{"formula": "P in place of one Ru atom 4.3 Å below the Al-terminated RuAl(100) surface", "xc": "rev-vdW-DF2", "vertical position of P above the clean surface's outermost atoms [Å]": -4.63, "shift of P from its lattice site [Å]": 0.33, "P–Ru NN distance [Å]": 2.50, "P–Al NN distance [Å]": 2.57, "AIM atomic charge q_P [e]": -1.13, "maximum relaxation distance of any host atom [Å]": 0.17}